With DFT-HSE06, we obtain for missing oxygen atom in the amorphous InGaZnO4 network (168-atom sample no. 7) (remark: a learned potential made the glass; not checked against measurements; corrected for the glass's own relaxation) a long-range migration barrier from the deepest site (charge +2) of 1.52 eV.